Calculated properties

- B2NP [P-4m2], +2% biaxial strain in the (001) plane, other dimensions held: GFN1-xTB (tight binding) calculated smallest valence-to-conduction band gap at the same k-point 3.005 eV
- Ga2BeSiN4 [I-42m], constrained to the BeAl2SiN4 lattice: r²SCAN calculated smallest valence-to-conduction band gap at the same k-point 4.294 eV
- Li3PTeSe3 [Cm], biaxial ε_∥ = -0.75%, (100) plane: HSE calculated smallest valence-to-conduction band gap at the same k-point 2.620 eV
- CaGeO3 perovskite [Pnma], -0.5% uniaxial strain along [001]: DFT-LDA calculated smallest valence-to-conduction band gap at the same k-point 2.349 eV
- cuprous cyanide [P6mm]: GW (G₀W₀@r2SCAN) calculated smallest valence-to-conduction band gap at the same k-point 2.129 eV
- BiCa4S2I [I4/mmm]: DFT-LDA calculated smallest valence-to-conduction band gap at the same k-point 0.875 eV
- GaIn2P3 [P3m1], -2.25% biaxial strain in (0001), no Poisson relaxation: DD-RSH-CAM calculated smallest valence-to-conduction band gap at the same k-point 1.512 eV
- Pb3ZrSr4O12 [P-1], biaxial ε_∥ = +1.6%, (010) plane: HSE calculated smallest valence-to-conduction band gap at the same k-point 2.139 eV
- 6H-carborundum [P63mc], biaxial ε_∥ = +1%, (11-20) plane: DD-RSH-CAM calculated smallest valence-to-conduction band gap at the same k-point 4.346 eV; vs lab value: unstrained SiC (cubic, F-43m): smallest direct gap = 6.0 eV (300 K)
- Al2Te5 [Cmc21], -1% biaxial strain in the (001) plane: rVV10 calculated smallest valence-to-conduction band gap at the same k-point 1.093 eV
- GaPS2Se2 [C2], on the lattice of InPS2Se2: r2SCAN+D3(BJ) calculated smallest valence-to-conduction band gap at the same k-point 2.412 eV
- Hg2Te2Se3S [Cm], +1.5% biaxial strain in the (001) plane: r2SCAN+D3(BJ) calculated smallest valence-to-conduction band gap at the same k-point 0.729 eV
- ordered Cd0.2Mg0.6Zn0.2S0.4Te0.6 [Cm]: HSE calculated smallest valence-to-conduction band gap at the same k-point 2.208 eV
- K3Bi [P63/mmc], on the lattice of K3Sb: HSE06@PBE calculated smallest valence-to-conduction band gap at the same k-point 0.705 eV
- GaMoO4F [P4/nmm]: evGW@r2SCAN calculated smallest valence-to-conduction band gap at the same k-point 6.564 eV
- ordered Cd0.6Mg0.4S0.6Se0.4 [R3m]: HSE calculated smallest valence-to-conduction band gap at the same k-point 2.560 eV
- ordered Mg0.5Zn0.5GeAs2 [I-4]: evGW0@r2SCAN calculated smallest valence-to-conduction band gap at the same k-point 1.360 eV
- AlGa2Sb3 [P3m1]: HSE calculated smallest valence-to-conduction band gap at the same k-point 0.797 eV
- Ga4Pb3CdO10 [P1]: AM05 calculated smallest valence-to-conduction band gap at the same k-point 2.438 eV
- BiBa [P-62m]: HSE calculated smallest valence-to-conduction band gap at the same k-point 0.883 eV
- La2S2Te [Immm]: HSE calculated smallest valence-to-conduction band gap at the same k-point 3.019 eV
- ordered Zr0.5Ti0.5S2 [P2/m]: HSE12s calculated smallest valence-to-conduction band gap at the same k-point 1.256 eV
- PdRaBr6 [R-3m]: B3LYP+SOC calculated smallest valence-to-conduction band gap at the same k-point 1.350 eV
- Mg2Zn3Te5 [I-4m2], -0.75% uniaxial strain along [110]: HSE calculated smallest valence-to-conduction band gap at the same k-point 2.462 eV
- CdHg2ZnS4 [R3m]: SCAN+rVV10 calculated smallest valence-to-conduction band gap at the same k-point 0.477 eV
- ordered Ga0.25Al0.75P0.5As0.5 [Pmm2]: SCAN+rVV10 calculated smallest valence-to-conduction band gap at the same k-point 1.699 eV
- GaAgP2Se5S [P1]: evGW0@r2SCAN calculated smallest valence-to-conduction band gap at the same k-point 1.987 eV
- aluminium monoxycarbide [I-42d], uniaxial [100] strain of +2%: HSE calculated smallest valence-to-conduction band gap at the same k-point 3.214 eV
- ordered Sr0.5Ca0.5O2 [C2]: r2SCAN-L calculated smallest valence-to-conduction band gap at the same k-point 3.460 eV
- B3GaP4 [P3m1]: HSE (remark: doubtful) calculated smallest valence-to-conduction band gap at the same k-point 1.496 eV
- CaMg2H6 [P4/mmm], on the lattice of SrMg2H6: LAK calculated smallest valence-to-conduction band gap at the same k-point 3.078 eV
- HgCs2Te [Fm-3m]: DFT-LDA calculated smallest valence-to-conduction band gap at the same k-point 1.843 eV